Simulation summary

HSE06 gives Pb5SnS5Se in Pm an atomic volume of 27 Å³/atom.
PBEsol predicts that RhCo2Ni8 intermetallic in C2/m (-0.8% biaxial strain in the (010) plane) has an atomic volume of 11 Å³/atom.
PBEsol gives CuVO3 in Im-3 (+1.6% biaxial strain in the (111) plane) an atomic volume of 10 Å³/atom.
PET-OMat-S (machine-learned potential) predicts that Mg3CdS4 (magnesium cadmium sulfide) in P-43m has an atomic volume of 24 Å³/atom.
PBEsol predicts that RbIn2TiCl6 (rubidium indium titanium chloride) in R3 (-0.75% biaxial strain in the (0001) plane) has an atomic volume of 30 Å³/atom.
MS1 gives NbRu3 in I4/mmm (-1.2% uniaxial strain along [001]) an atomic volume of 14 Å³/atom.
PBEsol gives In7NAs3Bi3 in R3m an atomic volume of 30 Å³/atom.
PET-OMAD-S (machine-learned potential) gives Hf3Ta2N5 in C2/m an atomic volume of 11 Å³/atom.
MACE-MPA-0 (machine-learned potential) predicts that In6GaBi intermetallic in P4/mmm (-1.5% biaxial strain in the (100) plane) has an atomic volume of 27 Å³/atom.
HSE06+D3 gives In2TeSe in P-6m2 (P-6m2 order with 33% unlike pairs) an atomic volume of 33 Å³/atom.
HSE06 predicts that CdMn2O4 (cadmium manganese oxide) in Imma has an atomic volume of 12 Å³/atom.
HISS gives Sc4As2PSe in P4/mmm an atomic volume of 20 Å³/atom.